First-principles data

r2SCAN shifted to the HSE06 gap gives Cs3VO2(SO4)2 in P2/c an onset of direct absorption at 1 per μm of 5.06 eV, a calculated onset above band gap of 0.20 eV, an onset of direct absorption at 10 per μm of 5.11 eV, a direct absorption at 589 nm of 0.00 per μm and an efficiency of an ideal solar cell 0.5 μm thick by direct absorption of 0.0 %.
r2SCAN shifted to the HSE06 gap predicts that orthorhombic KSc2F7 in Cmmm, no. 65 has an onset of direct absorption at 1 per μm of 9.01 eV, a calculated onset above band gap of 0.67 eV, an onset of direct absorption at 10 per μm of 9.15 eV, a direct absorption at 589 nm of 0.00 per μm and an efficiency of an ideal solar cell 0.5 μm thick by direct absorption of 0.0 %.
r2SCAN shifted to the HSE06 gap gives Cu2(OH)3Cl in P21/c an onset of direct absorption at 1 per μm of 3.88 eV, a calculated onset above band gap of 0.04 eV, an onset of direct absorption at 10 per μm of 4.22 eV, a direct absorption at 589 nm of 0.00 per μm and an efficiency of an ideal solar cell 0.5 μm thick by direct absorption of 0.1 %.
r2SCAN+U shifted to the HSE06 gap gives orthorhombic Na2MgCrF7 in Imma, no. 74 an onset of direct absorption at 1 per μm of 8.05 eV, a calculated onset above band gap of 2.12 eV, an onset of direct absorption at 10 per μm of 8.21 eV, a direct absorption at 589 nm of 0.00 per μm and an efficiency of an ideal solar cell 0.5 μm thick by direct absorption of 0.0 %.
r2SCAN shifted to the HSE06 gap predicts that triclinic SrCaSmBiO6 in P-1, no. 2 (remark: 4f levels left out) has an onset of direct absorption at 1 per μm of 4.06 eV, a calculated onset above band gap of 0.42 eV, an onset of direct absorption at 10 per μm of 4.24 eV, a direct absorption at 589 nm of 0.00 per μm and an efficiency of an ideal solar cell 0.5 μm thick by direct absorption of 0.0 %.
r2SCAN shifted to the HSE06 gap+SOC predicts that monoclinic PbAl2I2Br6 in C2/m, no. 12 has an onset of direct absorption at 1 per μm of 3.24 eV, a calculated onset above band gap of 0.09 eV, an onset of direct absorption at 10 per μm of 3.98 eV, a direct absorption at 589 nm of 0.00 per μm and an efficiency of an ideal solar cell 0.5 μm thick by direct absorption of 2.6 %.
r2SCAN+U shifted to the HSE06 gap gives triclinic SmMn(SeO3)2Cl in P-1, no. 2 (remark: 4f levels left out) an onset of direct absorption at 1 per μm of 5.09 eV, a calculated onset above band gap of 0.31 eV, an onset of direct absorption at 10 per μm of 5.88 eV, a direct absorption at 589 nm of 0.00 per μm and an efficiency of an ideal solar cell 0.5 μm thick by direct absorption of 0.0 %.
r2SCAN+rVV10 shifted to the HSE06 gap gives triclinic C14H12ClN5 in P-1, no. 2 an onset of direct absorption at 1 per μm of 4.24 eV, a calculated onset above band gap of 0.05 eV, an onset of direct absorption at 10 per μm of 4.26 eV, a direct absorption at 589 nm of 0.00 per μm and an efficiency of an ideal solar cell 0.5 μm thick by direct absorption of 0.0 %.